Hf4NbC3N2 (space group R-3m) was studied in SevenNet-0 (machine-learned potential), where its mean atomic volume equals 12 Å^3/atom.